DFT results

AlAs2Zr6(10-10) surface (P-62m, no. 189), 19.0 Å slab; HSE (remark: doubtful: it includes the strain energy of another functional's geometry); surface energy σ: 1.8 J/m²